Simulation summary

At the scalar-relativistic r2SCAN level, an isolated pair of neutral Mg and Mn atoms (lowest electronic state found, positive if the Mn end is positive) shows a dipole moment (2.8 Å apart) of -0.62 D and a dipole moment (3 Å apart) of -0.35 D. At the PBEsol + Landauer transport level, the Σ11 (113)[1-10] symmetric tilt grain boundary in CsCl-type RhAl (remark: the same calculation in r2SCAN missed its lab check on pure metals' clean boundaries) shows a specific resistance of 2.18 fΩ m², a mean electron reflection probability of 49.5 % and a Landauer conductance per area of 0.2275 ×10¹⁵ S/m². At the PBEsol ΔSCF on HSE06 geometries level, a Zn atom (bonded to 4 O at 1.90 to 2.08 Å; 3.9 Å into the amorphous InGa3Zn2O8 from the interface) in a stack of a-Al2O3 on a-InGa3Zn2O8 (remark: atoms' shifts narrowly missed their lab check; one small model of the interface) shows a core-level Zn 2p binding-energy shift (relative to the mean line inside the amorphous InGa3Zn2O8) of 0.41 eV, an initial-state part of the Zn 2p shift (relative to the mean line inside the amorphous InGa3Zn2O8) of 0.46 eV and a final-state (screening) part of the Zn 2p shift (relative to the mean line inside the amorphous InGa3Zn2O8) of -0.05 eV. At the r2SCAN+rVV10 level, Nb-site Mo at the (11-20) 180° domain boundary in R3c LiNbO3 (Y wall, defect charge +1 e, site (0, 0, 0) of the paraelectric rhombohedral parent cell, A_wall = 82 Å² per defect) shows a shortest bond of Mo (at its best place at the wall) of 1.79 Å, a Bader charge of Mo (at its best place at the wall) of 2.88 e, a shortest bond of Mo (in its preferred domain) of 1.79 Å and a Bader charge of Mo (in its preferred domain) of 2.88 e. At the ωB97M-V/SMD//B3LYP-D4 with no outer waters and a literature proton hydration energy level, the aqueous half-reaction [Co(C2H6O7P2)(H2O)4]⁺ + e⁻ ⇌ [Co(C2H6O7P2)(H2O)4] (ligand, in any protonation state: 1-hydroxyethane-1,1-diphosphonate) (remark: this method missed its lab check; the method's mean absolute error on like measurements is 0.49 V) shows a standard reduction potential vs SHE of 2.12 V. According to GGA-PBEsol, the band of the antisymmetric deformation of SiH3 bonded to Si (2 modes per cell) at the reacting site after the step SiH4(g) → SiH3* + H* (at an adatom and the nearest rest atom (bare Si and bare Si)) on clean Si(111)-2×2 with adatoms (supercell cross-section 1.5 nm²) (remark: the product may have lower forms) has a harmonic wavenumber (intensity-weighted mean) of 882 cm-1. According to RPBE//PBE0-D3(BJ), the gas-phase reaction CH3C(CH2)OH → CH3CCH + H2O (remark: not checked against measurements) has a reaction enthalpy at 298 K of 107.4 kJ/mol. According to r2SCAN+rVV10, one Ne atom on free-standing monolayer h-BN with a ten-atom hole (two fused rings) whose 8 rim atoms each carry one H (the relaxed defect's two sides differ, and one is called the upper, in its physisorption well on the upper side) has a height above the sheet's mid-plane of 1.61 Å, a lateral distance from the defect's centre of 0.49 Å, a Bader charge of Ne of -0.01 e, a shortest distance from the guest Ne to the sheet's H of 2.65 Å, a shortest distance from the guest Ne to the sheet's N of 3.29 Å and a largest displacement of an atom of the sheet of 0.22 Å. According to ωB97M-V without VV10//ωB97X-D3(BJ), gaseous HfF2Cl2 (name: dichlorodifluorohafnium) (remark: not checked against measurements) has a mean static electronic polarizability of 9.46 Å³. At the HSE level, fluorine atom replacing selenium in a free-standing GaSe monolayer (remark: such sites, shapes and spins missed their lab check) shows a net spin moment (charge +1) of 0.0 μB, a distance from the F atom to its nearest neighbour, Ga (charge +1) of 2.03 Å, a Bader charge of the F atom (charge +1) of -0.81 e, a net spin moment (charge 0) of 1 μB, a distance from the F atom to its nearest neighbour, Ga (charge 0) of 1.98 Å and a Bader charge of the F atom (charge 0) of -0.82 e. According to HSE, the B interstitial in ordered Hf0.5Zr0.5O2 (P2_1, No. 4) (ordered compound, μ_i set to the pure elements) (remark: a lower state may be missing; not checked against measurements) has a formation energy with Fermi level in mid gap of 0.17 eV, a most stable charge with Fermi level in mid gap of 3 e, a formation energy with Fermi level at valence band top (charge +3) of -8.45 eV and a formation energy with Fermi level at valence band top (charge -1) of 8.37 eV. At the optB88-vdW//r2SCAN+rVV10 level, an inhibitor layer of 3-hexyne (bound by hexyne + H* → C6H11*) on wurtzite CoO(0001) with 5.7 bridging OH per nm² (a model of cobalt's native oxide) (1.40 nm² cell) (remark: r2SCAN+rVV10 missed its lab check on layers' densities and losses; this layer may not form; this method nearly closes the oxide's gap) shows a reaction energy per added molecule (from 0 to 0.7 per nm²) of -2.04 eV, a reaction energy per added molecule (from 0.7 to 1.4 per nm²) of -2.17 eV, a reaction energy per added molecule (from 1.4 to 2.1 per nm²) of -2.06 eV, a reaction energy per added molecule (from 2.1 to 2.8 per nm²) of -1.78 eV and a reaction energy per added molecule (from 2.8 to 3.6 per nm²) of -1.14 eV. According to ωB97M-V//ωB97X-D3(BJ), gaseous MoH2Cl3 (name: trichlorodihydridomolybdenum) has a Mo 4d share of the orbital emptied by vertical ionization of 71 %, a Cl 3p share of the orbital emptied by vertical ionization of 27 % and a root-mean-square radius of the orbital emptied by vertical ionization of 1.6 Å. At the HSE06 on r2SCAN+rVV10 geometries level, a 3-layer WS2 slab in the AbA-CaC-AcA stacking configuration (stacking written from the bottom layer up, anion sites capitalized) (remark: not checked against measurements) shows a valence band maximum relative to the vacuum above (at Γ) of -5.599 eV, a share of the valence band maximum on layer 1 from the bottom of 26 %, a share of the valence band maximum on layer 2 from the bottom of 56 %, a share of the valence band maximum on layer 3 from the bottom of 18 %, a conduction band minimum relative to the vacuum above (at K) of -3.807 eV and a share of the conduction band minimum on layer 1 from the bottom of 0.00 %. According to LAK + defect scattering theory, substitutional N (N_Si) in the off-centre configuration in TiSi (Pnma, No. 62) (remark: not checked against measurements; only the initial slope, as a whole at.% may add far less) has a residual resistivity in the dilute limit (averaged over directions) of 46.5 μΩ cm per at.%. At the r²SCAN level, a Zn atom (bonded to 5 O; 3.89 Å from the defect) at interstitial H (charge -1; as H on metal; nearest metals In at 1.9 Å, In at 2.0 Å, In at 2.7 Å, In at 2.9 Å and In at 3.4 Å) in non-crystalline In-Zn oxide of metal composition In:Zn = 5:1 (remark: such values missed their lab check; a learned potential made the glass; usually not the lowest form at this charge; includes a lasting rearrangement of the glass) shows a quadrupole coupling C_Q of ⁶⁷Zn of -15.2 MHz and a field-gradient asymmetry η of 0.43. According to rev-vdW-DF2, an adlayer of ZrCp on Si-terminated ZrSi2(021) (axes c < a < b) (cell cross-section 1.53 nm^2) (remark: not checked against measurements) has a mean formation energy per adsorbate (5.2 per nm², against Zr(s), CH4(g) and H2(g)) of 4.12 eV. At the CCSD(T)//ωB97X-D3(BJ) level, the gas-phase dissociative electron attachment e⁻ + MoMeCl4 → MoMeCl3⁻ + Cl (remark: not checked against measurements; a large triples correction) shows a thermochemical threshold energy at 0 K of -0.24 eV. According to r2SCAN + SOC, CaPd2Ge2 (I4/mmm, No. 139) (r2SCAN-relaxed structure) has a mean Fermi velocity of 6.74 ×10⁵ m/s. According to PW6B95-D3(BJ)//ωB97X-D3(BJ), the gas-phase addition of HCl to RuOF4 to form Ru(OH)ClF4 (remark: not checked against measurements; spin-contaminated) has a reaction enthalpy at 298 K of 35.3 kJ/mol. At the RPBE//rev-vdW-DF2 level, the reaction Ru(dmbd)* → Ru(CH3C(CH)C(CH2)CH3)* + H* on Ru/Si-terminated CsCl-type RuSi(110) (dmbd: 2,3-dimethylbutadiene) shows an activation barrier from the adsorbed reactant of 1.26 eV. According to r2SCAN on rescaled RPBE geometries, one boron atom captured by a single vacancy in Co (Fm-3m, No. 225) (spin-polarized, FM order) (remark: not checked against measurements; this functional tends to overestimate metals' moments) has a log10 of the vacancies per host atom needed to trap half of the B (100 °C) of -24.1, a log10 of the vacancies per host atom needed to trap half of the B (400 °C) of -14.3 and a log10 of the vacancies per host atom needed to trap half of the B (800 °C) of -9.8. According to HSE06 (partly with r2SCAN force constants) + T-matrix and Boltzmann transport, a Se substitutional on O in wurtzite ZnO (P6_3mc, No. 186) (charge state 0, 1×10²⁰ defects per cm³) (remark: the same calculation in r2SCAN missed its lab check) has a mean phonon-defect scattering rate from the mass change alone (1.5 THz) of 0.84 ns⁻¹, a mean phonon-defect scattering rate from the mass change alone (2 THz) of 3.2 ns⁻¹, a mean phonon-defect scattering rate from the mass change alone (3 THz) of 19 ns⁻¹ and a mean phonon-defect scattering rate from the mass change alone (4 THz) of 11 ns⁻¹. At the ωB97M-V without VV10//ωB97X-D3(BJ) level, gaseous Sn(OH)(OiPr) (name: hydroxo(isopropoxo)tin) shows a dipole moment of 2.27 D. At the ωB97M-V/SMD//B3LYP-D4 with no outer waters level, the [FeCl5(H2O)]²⁻ anion in water (spin-5/2 octahedral complex) shows an intrinsic atomic orbital charge on Fe of 1.65 e, a mean intrinsic atomic orbital charge per Cl ligand of -0.74 e, an intrinsic atomic orbital charge on the water ligand of 0.03 e, an intrinsic atomic orbital charge on the most positive H of 0.407 e and a spin population on Fe of 4.20. According to LAK on r2SCAN geometries, an O atom (bonded to 2 In and 2 Zn; 3.40 Å from the defect) at an O vacancy holding one H (charge +1; as H on metal; the missing O was bonded to 1 Ga and 2 Zn; nearest metals Ga at 1.9 Å, Zn at 2.1 Å, Zn at 2.2 Å, Zn at 3.0 Å and Ga at 3.0 Å) in a-InGaZnO4 at a low density of 5.24 g/cm³ (remark: such values missed their lab check; a learned potential made the glass; includes a lasting rearrangement of the glass) has a quadrupole coupling C_Q of ¹⁷O of -1.35 MHz. According to PBEsol ΔSCF on r2SCAN+rVV10 geometries, a Cl atom (bonded to Mo; one of 4 alike) of intact adsorbed MoOCl4 on α-cristobalite SiO2(101) with 4.9 single silanols per nm² (coverage 0.61 per nm²) (remark: not checked against measurements) has a core-level Cl 2p3/2 binding-energy shift (relative to Cl bonded to Mo in gaseous MoOCl4) of -1.09 eV. According to RPBE//r2SCAN+rVV10, the etch step *AlCl + *Cl → AlCl2(g) (the Al is an adatom, and takes Cl from the terrace) on NiAl(110) with 1.1 Cl per nm² on its terrace (0.92 nm² cell) (remark: not checked against measurements; a higher saddle may lie on the way; the open-shell product is less sure) has an overall barrier (largest rise from any state to a later one, desorption included) of 2.25 eV. According to LC-ωPBE-D3(BJ)/SMD//B3LYP-D4 with no outer waters, the aqueous conversion of [Zn(SO3)(H2O)5] (octahedral, singlet, ligand bound by 1 O) to [Zn(SO3)(H2O)3] (square pyramidal, singlet, ligand bound by 2 O) (balanced by liquid water; ligand, in any protonation state: sulfite) (remark: not checked against measurements) has a standard Gibbs energy change at 25 °C of -1.0 kJ/mol. According to r2SCAN+rVV10 + transition-state theory with a kT/h prefactor, a Si dangling bond bonded to two C atoms and one N atom near the interface between nitrided SiO2 and 4H-SiC(11-20) (0.6 Å into the 4H-SiC from interface 1, total charge 0, reaction: Si-F + H2O → Si-OH + HF) (remark: one path at one site in one model; an end point may not be fully relaxed; not checked against measurements) has a log10 of the zero-point-corrected reverse rate per second (at 125 °C) of 8.8 and a log10 of the zero-point-corrected reverse rate per second (at 400 °C) of 10.7. At the r2SCAN+rVV10 level, Cl2 on AlN(0001) where each top Al atom carries either NH2 (three in four) or NH3 (one in four) (adsorbed as the whole molecule, 1.00 per square nanometre) (remark: the slab has an unscreened polarization field) shows a net Bader charge on the adsorbate of -0.32 e and a vacuum level shift on adsorption of 1.59 eV. According to transition-state theory on r2SCAN+rVV10, (1,3-cyclohexadiene)(p-cymene)ruthenium adsorbed on a full inhibitor layer of butanethiol (bound by BuSH → C4H9S* + ½ H2; 5.7 per nm²) on bare Ru(0001) (1.57 nm² cell, gas at 10 Pa) (remark: not checked against measurements; with estimated vibrations) has a log10 of the equilibrium fractional coverage by the intact molecule, ignoring reactions (250 °C) of -9.4.